First-principles data

Task: estimate the DD-PBE0 on HSE06 geometries result for Ti on Zr's site in monoclinic ZrO2 [P21/c] (charge +2, spin 1, about C1 symmetry, nucleus: Ti with 7 O at 1.89 to 2.17 Å, part of the defect, 2.11 Å from the atom with the most spin) (remark: not checked against measurements; a lower, rearranged state exists).
Answer: e²qQ/h of ⁴⁷Ti -21.7 MHz

Task: estimate the r2SCAN on HSE06 geometries result for a Cu-on-Ti substitution in anatase TiO2 [I41/amd, No. 141] (charge 0, spin 3/2, about C2v symmetry, nucleus: Ti with 6 O at 1.88 to 1.98 Å, 3.75 Å from the atom with the most spin, mean of 2 alike) (remark: not checked against measurements; a lower, rearranged state exists).
Answer: e²qQ/h of ⁴⁷Ti -7.58 MHz

Q: What does PBEsol on HSE06 geometries give for an interstitial Ti atom in 4H-SiC (4H polytype, charge 0, spin 1, about Cs symmetry, nucleus: Ti with 6 C at 2.13 to 2.36 Å and 6 Si at 2.20 to 2.46 Å, part of the defect and with the most spin) (remark: not checked against measurements; the ground state is unsure)?
A: The e²qQ/h of ⁴⁷Ti is 17.6 MHz.

Q: What does DD-PBE0 on HSE06 geometries give for an interstitial Ti atom in GaN (charge +3, spin 1/2, about Cs symmetry, nucleus: Ti with 6 N at 1.83 to 2.68 Å and 5 Ga at 2.46 to 2.58 Å, part of the defect and with the most spin) (remark: not checked against measurements)?
A: The e²qQ/h of ⁴⁷Ti is 23.0 MHz.

Task: estimate the DD-PBE0 on HSE06 geometries result for an interstitial Ti atom in m-HfO2 (charge -1, spin 1/2, about C1 symmetry, nucleus: Ti with 6 O at 2.05 to 2.64 Å and 3 Hf at 2.51 to 2.79 Å, part of the defect and with the most spin) (remark: not checked against measurements).
Answer: e²qQ/h of ⁴⁷Ti 60.2 MHz